DFT results

- NaAl₂As₂ [R-3m], lattice parameters set to NaSn₂As₂ values: r²SCAN+rVV10 electronic density of states near the Fermi level (within about 0.2 eV) 0.262 states/eV per atom